With r2SCAN, we obtain for orthorhombic IrRh₅As₃ (Imm2, no. 44) a compression modulus of 218 GPa. With r²SCAN+rVV10, we obtain for Ba7Zn2In4Sn6Br2 (R3m) a G of 22 GPa and an elastic modulus (E) of 54 GPa.